Simulation summary

PBEsol ΔSCF on r2SCAN+rVV10 geometries predicts that an F atom (in C5H2F5O2; bonded to C, and to Ti of the surface) of reacted hexafluoroacetylacetone (enol) (split into C5H2F5O2 (on Ti) and F (on Ti)) on bare TiN(100) surface (adsorbate coverage of 0.86 per nm²) (remark: not checked against measurements; other products may be lower) has a core-level F 1s binding-energy shift (relative to F bonded to C in gaseous Hhfac, 1.35 Å from its heavy neighbour, after adding the adsorbate-free surface's work function) of -3.63 eV.
r2SCAN+rVV10 gives perovskite (SrTiO₃)_4 containing 3 substitutional Ba at Sr positions (lowest arrangement found, (001) film clamped to the lattice of LaNiO3, space group P4mm) (remark: not checked against measurements; for one orientation of the dopants) a CN_eff(Sr) of 10.2, a largest deviation of Sr from its ideal lattice site of 0.32 Å, a mean bond distance around Ti of 1.894 Å, a minimum bond length around Ti of 1.799 Å, a CN_eff(Ti) of 4.9 and a largest deviation of Ti from its ideal lattice site of 0.35 Å.
PBE0-D3(BJ) predicts that the gas-phase reaction Mg(NiPr2)2 → Mg(NiPr2) + NiPr2 has a reactant Mg-N distance to the leaving group of 1.913 Å, an overall Wiberg-Mayer bond order between the leaving ligand and the rest of the complex of 0.39, a reciprocal of the compliance constant of the bond that breaks of 247 N/m, a net Bader charge on the leaving group in the reactant of -0.84 e and an electronic dissociation energy to frozen fragments of 307 kJ mol⁻¹.
LDA on r2SCAN+rVV10 geometries predicts that ferroelectric orthorhombic (Pca2_1) Hf₀.₅Zr₀.₅O₂(001) sandwiched between short-circuited Si-terminated WSi₂(001) electrodes (8 cation planes thick, ordered alloy, tetragonal WSi2 strained to fit the film, abrupt single-domain model, polarization counted from cubic fluorite) (remark: the same calculation in r2SCAN+rVV10 missed its lab check; includes any change in the interface's bonding) has a change in electron Schottky barrier height on polarization reversal (P away from minus toward the electrode) of -0.54 eV.